Computed values

The (10-11) surface of Pt4Bi3Sb5 in R3 (sites: 2) was studied in RPA, on RPBE's structures, where its adsorption energy of CO in the RPA equals -0.54 eV.
Within r2SCAN, ScZr2Pt2 in I4/mmm is found to have a bulk modulus of 141 GPa.
DyGaO3 in P63cm was studied in r2SCAN, where its formation energy equals -3.02 eV/atom.
the Cs2Mo2O7(100) surface in P-1 was studied in r2SCAN (remark: perhaps lowered by a distortion), where its surface energy equals 0.22 J/m2.
Within r2SCAN, LiRu9 in P-3m1 is found to have an elongation of the equilibrium shape of 1, a flatness of the equilibrium shape of 3.51, a share of the equilibrium shape on its main form of face of 65 %, a mean surface energy of the equilibrium shape of 1.47 J/m², a formation energy of a 5 nm particle of 0.241 eV per atom and a sphericity of the equilibrium shape of 0.69.
PbH6C2P2O6 in P63 was studied in r2SCAN+rVV10, where its formation energy equals -1.09 eV/atom.
Within r2SCAN, the (213) surface of LiTa3Ru4 in I4/mmm is found to have a surface energy of 2.98 J/m2.
RuB in P-6m2 was studied in r2SCAN, where its volume equals 10.1 Å³/atom.
Within r2SCAN, the fluorite-type MgF2(311) surface (remark: perhaps lowered by a distortion) is found to have a surface energy of 0.64 J/m2.
Cs3TaO4 in Pmmn was studied in r2SCAN+rVV10, where its magnetic moment equals 0.00 μB/atom.
the pyrite-type PdF2(201) surface was studied in r2SCAN (remark: may be polar), where its surface energy equals 0.97 J/m2.
Within r2SCAN, LaNi2 in P63/mmc is found to have a shear modulus of 23 GPa and a Young's modulus of 64 GPa.